{"compound": "orthorhombic GeZr2SiO8", "space_group": "Cmmm, no. 65", "system": "Cmm2 configuration, 80% heteroatomic pairs", "method": "r2SCANh", "remark": "doubtful: it includes the strain energy of another functional's geometry", "E_rel (reference: Cmm2 ordering, 60% unlike pairs) [meV/atom]": 16.62}